First-principles data

C: diamond with 4 H added, in charge state −1, structure f7be8d by PBEsol -> total energy change from the initial state -4.36 eV
Ba3Cu2H8 (R-3m) by DFT-r2SCAN -> calculated band gap 2.02 eV
lanthanum copper phosphide (LaCu2P2) (I4/mmm, no. 139) by DFT-r2SCAN -> volumetric mass density 6.39 g/cc, energy relative to competing phases -6 meV atom⁻¹, atomisation energy per atom 4.54 eV/atom, density of states at the Fermi level 0.30 per eV per atom
Zn2GaSe3Br (P1) by DFT-HSE06 -> calculated band gap 2.75 eV
Lu-Zr compound LuZr3 (Pm-3m, no. 221) by DFT-PBE -> atomic volume 24.3 Å³/atom
CsLi2Pt3 (P6/mmm), (10-10) surface by DFT-PBE -> γ_surf 0.63 J/m^2
NbC/HfO2/SiO2 (t_HfO2 = 2.8 nm, t_SiO2 = 0.6 nm) by r2SCAN -> threshold voltage V_th -0.524 V, log10 of the gate leakage current density -3.42 A/cm², effective work function φ_eff 3.69 eV
strontium rhodium boride (SrRh2B2) (Fddd, no. 70), (110)-oriented surface by DFT-r2SCAN -> γ_surf 1.39 J/m^2